First-principles data

a-In–Ga–Zn–O with cation ratio In:Ga:Zn = 1:4:1, Ga atom (neighbours O at 1.88, 1.89, 2.02 and 2.06 Å; H at 1.66 Å; nearest metal Zn at 3.04 Å; 1.66 Å from the defect) at interstitial H (charge -1; as H on metal; nearest metals Ga at 1.7 Å, Ga at 1.8 Å, Ga at 2.6 Å, Zn at 2.7 Å and In at 3.1 Å) by LAK ΔSCF on r2SCAN geometries (remark: not checked against measurements; a learned potential made the glass; usually not the lowest form at this charge; without the cell's charged background, about 0.2 eV higher per unit of positive charge) → XPS chemical shift ΔE_b of the Ga 2p level relative to its mean in the defect-free film -0.01 eV
m-hafnium dioxide, In-Al pair (In_Hf–Al_Hf), charge -2, atom: O with 1 Al at 1.86 Å, 1 Hf at 2.08 Å and 1 In at 2.16 Å, 1.9 Å from the defect by r2SCAN ΔSCF (remark: such values missed their lab check) → ΔE_B(O 1s) relative to the same site in the perfect lattice -0.89 eV, ΔE_B(O 1s) relative to the perfect-crystal O site average -1.14 eV, initial-state term of ΔE_B(O 1s) (defective minus perfect crystal, same site) -0.94 eV, core-hole screening component of the oxygen 1s XPS chemical shift vs. the same crystallographic site in the defect-free crystal 0.05 eV